Computed values

Crystal, Symmetry, Method, Remark, Average electron effective mass [m0]
CdNa₂SnTe₄, No. 82, HSE06 hybrid DFT, -, 0.26
gallium niobate, No. 216, r2SCAN meta-GGA, doubtful, 0.81
O₄PtZn₂, No. 65, rMS-RPBEl, -, 0.28
Fr2BaCl4, I4/mmm, rMS-RPBEl, -, 0.47